## PdCu2Te6 (space group P-31m, no. 162)
LDA results
density of states within about 0.2 eV of the Fermi energy: 0.543 states/eV per atom

## ZrAgAl (space group P-62m, no. 189)
PBEsol results
density of states within about 0.2 eV of the Fermi energy: 0.419 states/eV per atom
Hill-averaged shear modulus G_H: 55.90 GPa
polycrystalline Young's modulus (Hill): 145.8 GPa
elastic stiffness coefficient c11: 186.4 GPa
elastic stiffness coefficient c12: 82.50 GPa
elastic stiffness coefficient c13: 101.6 GPa